Relaxed structures from a DFT study of an In vacancy near the interface of Al2O3 on In-terminated InP(001)

They can include metastable forms and reference structures, such as a clean host or a free molecule. Learned potentials proposed many of the starting structures, and made any amorphous part.

A periodic cell (Al116H4In111O196P96, charge +3), relaxed in HSE06:
523
Lattice="11.8136 11.8136 0 -11.8136 11.8136 0 0.3338 0.4991 31.6408" pbc="T T T"
In -5.357 5.693 0.035
In -5.369 17.522 0.014
O -3.933 10.822 0.098
O 7.89 10.822 0.112
In -11.305 11.949 0.083
In 0.515 11.928 0.085
In -2.815 3.059 0.195
In 2.756 3.326 0.226
In -0.302 6.309 0.178
In -2.83 14.872 0.154
In 2.753 15.129 0.24
In -0.324 18.125 0.192
In -5.732 11.837 0.438
In 6.084 11.837 0.436
In -2.889 9.219 0.893
In 8.93 9.223 0.92
In -8.876 9.1 0.991
In 2.942 9.095 1.001
P 4.522 4.751 1.559
P 4.519 16.559 1.567
P -1.511 4.663 1.713
P -4.398 13.589 1.703
P 7.417 13.58 1.721
P -1.531 16.463 1.704
P 1.547 1.724 1.814
P -4.491 7.485 1.776
P 7.319 7.482 1.777
P 1.54 13.526 1.824
P 1.363 19.243 1.85
P 1.366 7.425 1.858
P -1.182 10.771 1.861
P 10.641 10.774 1.875
P -7.263 10.641 2.045
P 4.554 10.641 2.05
In -5.911 15.089 3.144
In 0.02 3.205 3.187
In 3.071 6.081 3.219
In -2.846 12.127 3.2
In 8.972 12.117 3.219
In 0.007 15.015 3.182
In 5.898 15.084 3.15
In 3.062 17.896 3.215
In -2.957 6.105 3.259
In 0.046 9.121 3.316
In -2.965 17.909 3.261
In 0.048 20.931 3.325
In -5.834 8.995 3.36
In 5.981 8.992 3.367
In -8.836 12.157 3.374
In 2.976 12.154 3.383
P -1.44 1.789 4.748
P 1.549 4.636 4.688
P -4.435 4.658 4.732
P -1.456 7.603 4.719
P -4.321 10.588 4.68
P 7.501 10.57 4.696
P -7.283 13.609 4.742
P -1.453 13.602 4.747
P 4.526 13.611 4.749
P -4.439 16.465 4.744
P 1.531 16.456 4.682
P -1.457 19.408 4.723
P -7.397 7.602 4.775
P 4.424 7.594 4.787
P -10.263 10.583 4.79
P 1.544 10.579 4.792
In 0.075 6.145 6.146
In 0.035 0.273 6.188
In -2.93 3.227 6.206
In 3.007 3.21 6.214
In -5.874 6.147 6.208
In 5.945 6.141 6.23
In -2.895 9.114 6.187
In 8.926 9.094 6.213
In -5.819 12.062 6.156
In 0.022 12.086 6.183
In 5.996 12.058 6.15
In -2.937 15.032 6.222
In 2.985 15.028 6.206
In 0.065 17.953 6.165
In -8.811 9.12 6.254
In 3 9.117 6.255
P 1.525 1.736 7.686
P -1.423 4.703 7.653
P 4.465 4.68 7.714
P 1.502 7.627 7.68
P 7.429 7.63 7.699
P -4.4 7.658 7.664
P -7.312 10.617 7.676
P -1.443 10.6 7.672
P 4.5 10.62 7.665
P 10.389 10.598 7.679
P -4.395 13.537 7.697
P 7.431 13.54 7.673
P 1.505 13.551 7.678
P -1.433 16.508 7.678
P 4.454 16.505 7.686
P 1.507 19.446 7.686
In 0.038 3.226 9.129
In -2.895 6.191 9.102
In 2.988 6.171 9.146
In -5.863 9.13 9.143
In 0.025 9.118 9.126
In 5.958 9.144 9.132
In -8.801 12.08 9.143
In -2.912 12.066 9.149
In 2.997 12.082 9.126
In 8.918 12.084 9.136
In 0.021 15.019 9.149
In 5.934 15.014 9.115
In 2.992 17.984 9.143
In 0.037 20.931 9.144
In -5.862 15.025 9.165
In -2.901 17.963 9.168
P -1.424 1.752 10.628
P -4.382 4.701 10.557
P 1.479 4.728 10.626
P -7.333 7.642 10.634
P -1.449 7.652 10.623
P 4.471 7.663 10.599
P -10.308 10.624 10.629
P -4.404 10.605 10.643
P 1.488 10.616 10.589
P 7.429 10.628 10.611
P -1.451 13.538 10.65
P 4.465 13.563 10.616
P 1.508 16.518 10.612
P -1.428 19.46 10.641
P -7.346 13.56 10.659
P -4.376 16.474 10.677
In -2.922 3.255 12.042
In 2.956 9.131 12.018
In 2.951 20.915 12.043
In 2.965 3.257 12.053
In 0.027 6.206 12.119
In 5.981 6.236 12.064
In -2.916 9.131 12.079
In 8.906 9.159 12.056
In 0.019 12.048 12.108
In -5.811 12.138 12.107
In 5.979 12.128 12.076
In 11.844 12.094 12.119
In 2.975 15.039 12.057
In 5.975 17.947 12.055
In 0.048 17.973 12.093
In -2.923 14.964 12.164
P 4.455 10.597 13.445
P 4.425 4.784 13.496
P -7.356 10.624 13.523
P 1.488 13.583 13.54
P 4.501 16.477 13.542
P 1.478 1.843 13.594
P -1.507 4.743 13.57
P -4.317 7.574 13.592
P 7.475 7.692 13.568
P 1.461 7.753 13.58
P -1.496 10.586 13.592
P 10.346 10.61 13.59
P 7.466 13.621 13.557
P -1.418 16.484 13.582
P 1.507 19.48 13.602
P -4.365 13.475 13.752
In -6.088 8.87 14.755
In 5.992 9.258 14.933
In -8.944 12.008 14.913
In 3.014 12.079 14.888
In -5.859 15.199 14.918
In 2.96 6.259 14.962
In 2.999 17.929 14.959
In -2.797 18.057 15.01
In -0.126 3.251 15.064
In -0.117 9.083 15.121
In 8.919 12.154 15.054
In -0.052 14.935 15.066
In 5.955 15.026 15.061
In -0.072 20.881 15.06
In -2.865 6.145 15.218
In -2.987 11.81 15.284
P -7.514 13.742 16.296
P 1.175 5.074 16.41
P 4.55 7.699 16.39
P 1.334 10.835 16.364
P 4.695 13.253 16.41
P 1.653 16.337 16.418
P -4.381 16.656 16.427
P 1.328 22.573 16.434
P 7.316 10.8 16.468
P 4.491 19.398 16.521
P -1.519 13.473 16.637
P 10.402 13.516 16.665
P 7.411 16.453 16.653
P -1.291 19.294 16.696
P -1.554 7.71 16.788
In -3.305 9.621 17.334
In 2.517 3.31 17.355
In 2.874 9.185 17.407
In 2.816 20.929 17.533
In 8.88 9.183 17.563
In 3.118 14.659 17.664
In 6.326 6.619 17.844
In -3.21 14.933 17.848
In -5.446 6.543 17.971
O -5.081 13.746 18.101
In 0.312 0.496 18.238
In 0.265 12.357 18.173
P -6.551 14.029 18.205
In 8.812 14.842 18.175
In 0.619 17.781 18.154
O 1.451 7.975 18.371
O -4.695 8.4 18.403
O -6.893 15.562 18.424
O 1.439 19.612 18.42
In 0.133 6.383 18.457
In 6.066 12.176 18.461
O 7.331 8.208 18.583
O 1.529 2.143 18.767
O 1.468 13.945 18.762
O 7.778 13.243 19.154
O 4.46 15.141 19.155
H -2.214 4.101 19.284
O 2.668 10.162 19.3
O -7.335 13.323 19.319
O -9.404 10.039 19.382
O 8.612 10.295 19.383
O -3.327 10.364 19.37
H -2.855 15.323 19.477
O 3.381 5.818 19.631
Al 1.302 9.042 19.745
O 4.293 12.522 19.724
O 3.41 17.813 19.713
O 5.626 10.298 19.798
Al -7.029 16.694 19.817
O 0.669 4.658 19.859
Al -4.825 9.323 19.937
Al 7.13 9.355 19.926
O 0.627 16.533 19.887
O -5.698 17.827 19.857
Al 1.089 20.493 19.89
O -0.408 9.385 20.021
Al 4.636 16.639 19.998
O 6.093 17.68 19.951
O -0.553 21.152 20.02
O -0.339 11.833 20.068
O 11.525 11.813 20.127
O -6.514 9.785 20.164
Al 1.108 14.832 20.229
Al 1.146 3.006 20.251
Al -1.765 10.676 20.297
Al 3.962 10.873 20.304
Al 10.059 10.718 20.36
O -0.26 6.957 20.571
Al -8.156 9.898 20.619
Al 4.376 14.049 20.748
O 0.204 19.037 20.846
O -0.357 2.514 21.031
Al 3.038 6.72 21.048
Al 7.946 13.232 20.972
O -5.366 13.824 21.045
Al -7.301 14.035 20.969
O -0.39 14.338 21.014
O 2.231 8.26 21.054
O 6.234 13.973 21.133
O 2.705 2.996 21.241
O 2.58 14.795 21.21
O -6.744 15.726 21.24
Al 3.166 18.586 21.214
O 2.521 20.226 21.163
Al 0.31 5.525 21.339
O -4.574 8.174 21.33
O 7.119 8.281 21.392
O -2.272 12.293 21.358
O 9.526 12.31 21.359
Al -3.755 13.219 21.392
Al 0.485 17.434 21.4
Al 6.188 6.741 21.5
Al -0.891 8.387 21.509
Al -5.58 6.701 21.559
O -2.284 9.622 21.638
O 4.757 15.828 21.589
Al -0.93 20.262 21.603
O 9.489 9.671 21.711
O 8.512 14.869 21.701
Al -0.424 12.643 21.8
Al 11.35 12.644 21.837
O -3.217 14.905 21.839
O 3.158 10.617 21.959
Al -1.583 3.255 22.143
O 1.987 5.648 22.085
O 4.492 6.847 22.056
O 7.289 11.923 22.122
Al -5.05 15.45 22.074
O -8.718 10.572 22.179
Al -1.473 15.141 22.189
Al 6.68 15.457 22.151
O 2.135 17.468 22.158
O 4.59 18.719 22.208
O -4.461 11.797 22.253
O -7.481 12.821 22.251
O 4.253 12.95 22.324
O -0.963 4.902 22.4
O -0.869 16.801 22.372
O -10.57 12.739 22.539
O 1.246 12.722 22.54
O -4.905 17.238 22.482
O -1.959 7.418 22.648
Al 2.157 9.209 22.588
Al 3.057 15.88 22.613
O 6.915 17.216 22.561
O -2.014 19.237 22.624
Al 2.789 4.108 22.667
Al -3.371 8.547 22.69
Al 8.383 8.6 22.719
O 0.34 9.037 22.666
O 0.307 20.929 22.723
Al 5.932 12.84 22.812
Al 2.084 21.031 22.807
Al -5.852 12.659 22.888
Al 8.934 11.466 23.011
Al -8.98 12.136 22.994
Al 2.84 12.095 22.999
Al -2.784 11.38 23.066
O -0.934 11.441 23.203
O 10.837 11.466 23.248
O -0.877 2.252 23.431
O -0.825 14.113 23.456
O -5.336 14.348 23.467
O 6.469 14.438 23.578
O 4.112 4.676 23.684
Al -1.634 6.038 23.67
O 2.871 8.059 23.749
Al -1.594 17.887 23.672
O 1.455 3.711 23.789
O 1.594 15.53 23.776
Al 3.775 6.518 23.87
O -3.254 9.904 23.92
O 8.481 9.964 23.925
O 4.134 16.534 23.899
O 2.83 19.858 23.884
Al 0.961 1.998 23.979
O -4.255 7.669 24.008
O 7.54 7.668 24.026
Al -0.022 10.192 23.991
Al 1.046 13.83 23.981
O -2.99 12.888 24.114
Al 3.796 18.336 24.055
Al -0.083 22.056 24.081
O 1.802 10.294 24.215
O 8.777 12.883 24.156
Al -4.586 17.77 24.189
Al -4.638 5.982 24.268
O -2.9 16.978 24.407
O 1.718 22.084 24.38
O -2.928 5.179 24.465
O 2.768 13.016 24.543
O -9.019 13.064 24.504
O -0.154 6.358 24.608
O -5.676 12.18 24.624
O 6.103 12.193 24.578
O -0.118 18.178 24.619
O 5.235 6.72 24.834
Al -4.501 13.505 24.775
Al 7.276 13.498 24.813
Al 1.078 5.098 24.916
Al 1.147 16.894 24.904
O 5.288 18.627 24.926
Al -1.553 13.442 25.115
Al 10.222 13.406 25.12
Al 2.391 8.919 25.227
O 2.61 5.836 25.304
Al -3.683 8.895 25.325
Al 8.124 8.917 25.332
Al -6.863 16.448 25.332
O -5.089 16.507 25.316
O 0.204 1.358 25.417
O -0.831 9.546 25.411
O 0.228 13.214 25.418
Al 5.001 16.33 25.431
O 6.74 16.533 25.429
O 2.589 17.72 25.43
Al 2.357 20.733 25.366
O -0.869 21.345 25.47
O -5.491 9.525 25.613
O 6.31 9.51 25.588
O -2.41 19.355 25.748
O -2.41 7.556 25.767
Al -3.345 4.099 25.914
Al -0.488 7.761 25.895
Al -3.349 15.919 25.886
Al -0.486 19.557 25.935
O -1.64 3.29 25.969
Al 5.377 8.084 26.029
O -1.646 15.122 25.978
Al -6.436 8.131 26.125
Al -5.759 11.195 26.114
Al 6.038 11.194 26.06
Al -8.149 13.226 26.067
Al 3.663 13.177 26.081
O -7.279 14.826 26.073
O -4.024 14.282 26.208
O 7.79 14.275 26.246
O 4.577 14.743 26.152
O 3.71 8.673 26.338
O 1.229 8.277 26.351
O 3.7 20.522 26.446
O 0.983 4.271 26.474
O 9.688 12.245 26.503
O -2.127 12.261 26.477
O 1 16.07 26.474
O 1.198 20.08 26.474
O -7.274 11.822 26.73
O 4.531 11.774 26.741
O -3.251 9.696 26.905
O 8.55 9.682 26.924
Al -1.577 10.502 26.89
Al 10.22 10.497 26.941
Al 0.709 0.952 27.024
O 4.464 5.338 27.001
Al 0.723 12.769 27.011
Al 2.592 5.054 27.139
O 4.479 17.1 27.05
O -0.742 6.528 27.212
O 6.528 7.409 27.232
O 0.214 11.157 27.241
Al 2.592 16.862 27.187
O -0.767 18.313 27.228
Al -0.461 3.576 27.268
Al -2.507 6.617 27.26
O -5.263 7.416 27.286
O 2.363 13.223 27.316
O -9.462 13.25 27.288
Al -0.442 15.383 27.261
Al -2.531 18.433 27.25
O 0.215 22.967 27.278
O -4.905 12.07 27.429
O 6.899 12.054 27.4
O -3.233 16.846 27.416
O -3.177 5.015 27.456
Al -3.416 13.09 27.596
Al 8.387 13.069 27.602
Al 2.58 8.065 27.746
Al -7.028 15.463 27.848
Al 2.57 19.854 27.838
Al 4.792 15.421 27.923
O -0.314 13.782 28.045
O -0.319 1.979 28.052
O 1.905 6.404 28.075
O 1.898 18.191 28.16
O 3.051 3.782 28.348
Al 5.519 6.317 28.283
Al -4.161 8.833 28.278
Al 7.628 8.832 28.281
Al 5.546 18.102 28.314
O -1.015 9.405 28.409
O 3.05 15.565 28.389
Al 5.363 12.128 28.543
Al -6.45 12.183 28.545
O -1.029 21.225 28.453
Al 0.26 6.12 28.57
O 4.125 7.531 28.556
O -5.734 9.648 28.628
O 6.065 9.659 28.632
O 4.863 13.847 28.636
O -6.958 13.89 28.57
O -5.696 16.432 28.631
Al 0.236 17.914 28.592
O 4.137 19.31 28.598
O -2.975 7.454 28.68
O -3.303 14.489 28.73
O 6.15 16.4 28.667
O -3.001 19.263 28.672
O -0.17 4.422 28.835
O 1.983 9.506 28.839
Al 0.391 10.349 28.773
O 8.568 14.461 28.758
O -0.172 16.212 28.839
Al 0.382 22.169 28.816
Al -8.775 13.744 28.927
Al 7.879 16.034 28.936
Al -3.974 16.059 28.909
O 1.978 21.325 28.895
O -2.616 12.128 29.038
O 9.192 12.093 29.039
Al 3.043 13.701 28.955
O 3.667 11.913 29.335
O -8.143 11.955 29.324
Al -1.156 13.012 29.434
Al 10.621 13.038 29.437
Al -6.646 8.532 29.594
Al 5.147 8.539 29.581
Al -1.801 8.39 29.681
Al -1.829 20.191 29.697
O -0.319 7.116 29.818
O -3.337 9.541 29.758
O 8.449 9.515 29.778
O -0.372 18.899 29.834
O 6.098 7.08 29.935
O -0.032 11.684 29.907
O -0.052 23.526 29.925
O -5.698 7.071 29.964
Al -8.792 10.513 29.974
Al 3 10.477 29.97
Al -3.791 11.204 29.984
Al 8.025 11.183 30.003
O -5.389 12.031 30.024
O 6.432 12.005 30.027
O 1.713 2.15 30.127
O 1.707 13.929 30.146
Al 0.547 3.487 30.193
Al 0.553 15.281 30.197
O -3.702 4.802 30.643
O -3.724 16.63 30.617
O -0.929 2.489 30.74
O -7.645 9.381 30.716
O 4.146 9.353 30.722
O -0.932 14.286 30.731
H -7.564 14.858 30.825
H 4.252 14.829 30.861
O 1.273 4.736 31.199
O 1.271 16.527 31.209
O -1.446 8.432 31.431
O 2.1 10.819 31.43
O -9.692 10.858 31.432
O -1.449 20.256 31.443
